Simulation summary

PET-OMAD-S (machine-learned potential) gives Al3Tl3Zr2 [P-4m2, tetragonal] a shear modulus (Hill average) of 31.52 GPa, a Young's modulus (Hill average) of 83.97 GPa, an elastic constant C11 of 117.2 GPa, an elastic constant C12 of 67.07 GPa, an elastic constant C13 of 66.60 GPa and an elastic constant C33 of 115.5 GPa.

PBEsol gives AlIn5N6 [P3m1, trigonal] a shear modulus (Hill average) of 57.85 GPa, a Young's modulus (Hill average) of 153.0 GPa, an elastic constant C11 of 222.5 GPa, an elastic constant C12 of 107.8 GPa, an elastic constant C13 of 94.03 GPa and an elastic constant C33 of 252.9 GPa.

MACE-MPA-0 (machine-learned potential) predicts that Ca3Cu3SbPAs [P-6] has a shear modulus (Hill average) of 27.65 GPa, a Young's modulus (Hill average) of 72.10 GPa, an elastic constant C11 of 84.86 GPa, an elastic constant C12 of 46.68 GPa, an elastic constant C13 of 45.66 GPa and an elastic constant C33 of 108.0 GPa.

Experiment gives InP (F-43m) a shear modulus of 33 GPa. Experiment gives InP (zincblende, F-43m) a Young's modulus of 93.8 GPa (isotropic polycrystal average). PET-OMat-S (machine-learned potential) predicts that WZ InP has a shear modulus (Hill average) of 31.41 GPa, a Young's modulus (Hill average) of 79.72 GPa, an elastic constant C11 of 102.1 GPa, an elastic constant C12 of 41.41 GPa, an elastic constant C13 of 27.72 GPa and an elastic constant C33 of 120.0 GPa.

PET-OMat-S (machine-learned potential) predicts that Sn2Cu2AgNi3 [Pmm2, orthorhombic] has a shear modulus (Hill average) of 35.57 GPa and a Young's modulus (Hill average) of 97.48 GPa.

PBE gives rock-salt RbH [Fm-3m] a shear modulus (Hill average) of 8.28 GPa, a Young's modulus (Hill average) of 19.80 GPa, an elastic constant C11 of 24.11 GPa, an elastic constant C12 of 4.23 GPa and an elastic constant C44 of 7.32 GPa.

PET-MAD-S 1.6 (machine-learned potential) predicts that Mg5S2Se2Te [I4mm] has a shear modulus (Hill average) of 37.69 GPa, a Young's modulus (Hill average) of 92.33 GPa, an elastic constant C11 of 122.6 GPa, an elastic constant C12 of 28.16 GPa, an elastic constant C13 of 34.33 GPa and an elastic constant C33 of 74.85 GPa.

MACE-MPA-0 (machine-learned potential) gives HfCrC2 [R-3m] a shear modulus (Hill average) of 160.4 GPa, a Young's modulus (Hill average) of 401.1 GPa, an elastic constant C11 of 425.3 GPa, an elastic constant C12 of 142.8 GPa, an elastic constant C13 of 192.9 GPa and an elastic constant C33 of 529.8 GPa.

SevenNet-l3i5 (machine-learned potential) predicts that SnCdSSe [R3m, rhombohedral] has a shear modulus (Hill average) of 18.34 GPa, a Young's modulus (Hill average) of 49.21 GPa, an elastic constant C11 of 79.58 GPa, an elastic constant C12 of 45.56 GPa, an elastic constant C13 of 39.10 GPa and an elastic constant C33 of 63.84 GPa.

PET-MAD-S 1.6 (machine-learned potential) predicts that B2Te5 [I4/m] has a shear modulus (Hill average) of 21.80 GPa, a Young's modulus (Hill average) of 51.31 GPa, an elastic constant C11 of 53.64 GPa, an elastic constant C12 of -3.90 GPa, an elastic constant C13 of 14.94 GPa and an elastic constant C33 of 102.3 GPa.

SevenNet-l3i5 (machine-learned potential) gives PbTlBr3 [Pm-3m, cubic] (lattice parameters set to KPbBr3 values) a shear modulus (Hill average) of 6.71 GPa, a Young's modulus (Hill average) of 17.89 GPa, an elastic constant C11 of 42.90 GPa, an elastic constant C12 of 5.44 GPa, an elastic constant C44 of 2.80 GPa and a Poisson's ratio (Hill average) of 0.334.

PET-OMAD-S (machine-learned potential) predicts that SnSi11 [Cm, monoclinic] has a shear modulus (Hill average) of 44.12 GPa, a Young's modulus (Hill average) of 112.1 GPa, a Poisson's ratio (Hill average) of 0.271, a Vickers hardness (empirical estimate) of 6.662 GPa, a longitudinal speed of sound in a polycrystal of 7.063 km/s and a transverse speed of sound in a polycrystal of 3.959 km/s.

CHGNet 0.3.0 (machine-learned potential) predicts that SnSiO4 [Cmmm, orthorhombic] has a shear modulus (Hill average) of 84.70 GPa, a Young's modulus (Hill average) of 224.3 GPa, a Poisson's ratio (Hill average) of 0.324, a longitudinal speed of sound in a polycrystal of 7.528 km/s, a transverse speed of sound in a polycrystal of 3.839 km/s and an elastic Debye temperature of 591.5 K.

SevenNet-0 (machine-learned potential) predicts that Cd2SSe [R-3m, rhombohedral] has a shear modulus (Hill average) of 23.21 GPa, a Young's modulus (Hill average) of 62.32 GPa, an elastic constant C11 of 97.87 GPa, an elastic constant C12 of 51.46 GPa, an elastic constant C13 of 48.50 GPa and an elastic constant C33 of 101.8 GPa.

PBEsol gives InAlN2 [P3m1, trigonal] a shear modulus (Hill average) of 76.06 GPa, a Young's modulus (Hill average) of 197.3 GPa, an elastic constant C11 of 264.0 GPa, an elastic constant C12 of 109.4 GPa and an elastic constant C13 of 96.15 GPa.

GFN1-xTB (tight binding) predicts that InN [P-6m2, hexagonal] (remark: doubtful: the cell is unstable against strain in DFT) has a shear modulus (Hill average) of 23.19 GPa, a Young's modulus (Hill average) of 64.81 GPa and a Poisson's ratio (Hill average) of 0.398.

PBE predicts that Ga3PAs2 [I-4m2] (on the lattice of In3PAs2) (remark: doubtful) has a shear modulus (Hill average) of 27.58 GPa, a Young's modulus (Hill average) of 54.01 GPa, an elastic constant C11 of 55.53 GPa, an elastic constant C12 of -4.70 GPa, an elastic constant C13 of 0.66 GPa and an elastic constant C33 of 51.33 GPa.

EAM (force field) gives NiCo4Fe [P3m1, trigonal] a shear modulus (Hill average) of 59.05 GPa, a Young's modulus (Hill average) of 158.7 GPa, an elastic constant C11 of 248.6 GPa, an elastic constant C12 of 155.3 GPa, an elastic constant C13 of 99.26 GPa and an elastic constant C33 of 317.5 GPa.

PET-OMAD-S (machine-learned potential) gives AlGaNP [P3m1, trigonal] a shear modulus (Hill average) of 48.61 GPa, a Young's modulus (Hill average) of 127.0 GPa, an elastic constant C11 of 159.7 GPa, an elastic constant C12 of 75.16 GPa, an elastic constant C13 of 70.21 GPa and an elastic constant C33 of 252.5 GPa.

PET-OMat-S+D3(BJ) (machine-learned potential) gives Cu3SbS3 [R3c, rhombohedral] a shear modulus (Hill average) of 18.21 GPa, a Young's modulus (Hill average) of 48.63 GPa, an elastic constant C11 of 68.19 GPa, an elastic constant C12 of 36.21 GPa, an elastic constant C13 of 42.15 GPa and an elastic constant C33 of 64.98 GPa.

MACE-MPA-0 (machine-learned potential) gives Pb2HfSnO6 [P4/mmm] a shear modulus (Hill average) of 79.31 GPa, a Young's modulus (Hill average) of 203.9 GPa, an elastic constant C11 of 265.8 GPa, an elastic constant C12 of 119.1 GPa, an elastic constant C13 of 94.68 GPa and an elastic constant C33 of 277.7 GPa.

SevenNet-0 (machine-learned potential) gives B2 AgSc [Pm-3m, cubic] a shear modulus (Hill average) of 13.35 GPa, a Young's modulus (Hill average) of 37.82 GPa, an elastic constant C11 of 84.25 GPa, an elastic constant C12 of 71.50 GPa, an elastic constant C44 of 21.78 GPa and a Poisson's ratio (Hill average) of 0.417.

SevenNet-0 (machine-learned potential) gives GaB3As2Sb2 [P3m1, trigonal] a shear modulus (Hill average) of 34.72 GPa, a Young's modulus (Hill average) of 92.78 GPa, an elastic constant C11 of 150.7 GPa, an elastic constant C12 of 74.43 GPa, an elastic constant C13 of 56.75 GPa and an elastic constant C33 of 171.5 GPa.

PET-MAD-S 1.6 (machine-learned potential) predicts that In2ScAlN4 [I-42m] has a shear modulus (Hill average) of 66.76 GPa, a Young's modulus (Hill average) of 174.8 GPa, an elastic constant C11 of 206.8 GPa, an elastic constant C12 of 128.1 GPa, an elastic constant C13 of 128.2 GPa and an elastic constant C33 of 193.9 GPa.

RPBE gives zinc-blende SiGe [F-43m] a shear modulus (Hill average) of 55.89 GPa, a Young's modulus (Hill average) of 132.5 GPa, an elastic constant C44 of 67.45 GPa, a Poisson's ratio (Hill average) of 0.186 and a Vickers hardness (empirical estimate) of 8.440 GPa.

MACE-MPA-0 (machine-learned potential) gives TiBiFe2O6 [R3] a shear modulus (Hill average) of 32.43 GPa, a Young's modulus (Hill average) of 89.46 GPa, an elastic constant C11 of 200.9 GPa, an elastic constant C12 of 105.0 GPa, an elastic constant C13 of 88.05 GPa and an elastic constant C33 of 160.1 GPa.

GFN1-xTB (tight binding) predicts that Ga5P3As2 [R3m] has a shear modulus (Hill average) of 35.14 GPa, a Young's modulus (Hill average) of 89.07 GPa, an elastic constant C11 of 115.9 GPa, an elastic constant C12 of 42.04 GPa, an elastic constant C13 of 33.65 GPa and an elastic constant C33 of 123.9 GPa.

MACE-MPA-0 (machine-learned potential) predicts that In2Al3AsSb4 [Imm2] has a shear modulus (Hill average) of 22.30 GPa, a Young's modulus (Hill average) of 58.09 GPa, a Poisson's ratio (Hill average) of 0.303, a Vickers hardness (empirical estimate) of 3.367 GPa, a longitudinal speed of sound in a polycrystal of 4.095 km/s and a transverse speed of sound in a polycrystal of 2.179 km/s.

PET-OMat-S (machine-learned potential) predicts that NbLaBa2O6 [Fm-3m, cubic] has a shear modulus (Hill average) of 43.63 GPa, a Young's modulus (Hill average) of 116.8 GPa, an elastic constant C11 of 231.6 GPa, an elastic constant C12 of 64.13 GPa, an elastic constant C44 of 27.31 GPa and a Poisson's ratio (Hill average) of 0.338.

LDA predicts that sulvanite Cu3NbS4 [P-43m] has a shear modulus (Hill average) of 30.51 GPa, a Young's modulus (Hill average) of 76.37 GPa, an elastic constant C11 of 117.8 GPa, an elastic constant C12 of 17.92 GPa and an elastic constant C44 of 21.69 GPa.

PET-OMat-S (machine-learned potential) gives YGdN2 [P-6m2, hexagonal] a shear modulus (Hill average) of 43.53 GPa, a Young's modulus (Hill average) of 116.9 GPa, an elastic constant C11 of 161.8 GPa, an elastic constant C12 of 129.5 GPa, an elastic constant C13 of 71.70 GPa and an elastic constant C33 of 245.2 GPa.

MACE-MPA-0 (machine-learned potential) predicts that GaInAg2O4 [P2/m, monoclinic] has a shear modulus (Hill average) of 40.94 GPa, a Young's modulus (Hill average) of 109.5 GPa, a Poisson's ratio (Hill average) of 0.338, a longitudinal speed of sound in a polycrystal of 4.920 km/s, a transverse speed of sound in a polycrystal of 2.434 km/s and an elastic Debye temperature of 337.9 K.